Calculated properties

When CH₄N₂Se (space group P-42₁m) is calculated with HSE06+D3 (remark: doubtful: two programs disagree under rVV10), the unit-cell edge length a is 6.216 Å.

We ran r2SCAN on Sc2InS (space group R-3m) and found that its unit-cell edge length a is 3.572 Å, its c-axis lattice parameter is 22.68 Å, its density ρ is 4.708 g/cm³ and its average nearest-neighbour interatomic distance is 2.679 Å.